{"compound": "AgFeC2O6", "space_group": "R-3", "system": "-3% uniaxial strain along [0001]", "method": "PBE0", "remark": "not the ground state", "magnetic moment per atom [μ_B/atom]": 0.50}
{"compound": "Fe5Mn3", "space_group": "Cmm2", "method": "DFT-PBEsol", "magnetic moment per atom [μ_B/atom]": 1.60}
{"compound": "Ta2FeBiO8", "space_group": "Cm", "system": "+2% strain along the [010] axis, no transverse cell relaxation", "method": "DFT-PBEsol", "magnetic moment per atom [μ_B/atom]": 0.42}
{"compound": "VCrAgO4", "space_group": "Cmcm", "method": "DFT-r2SCAN", "magnetic moment per atom [μ_B/atom]": 0.57}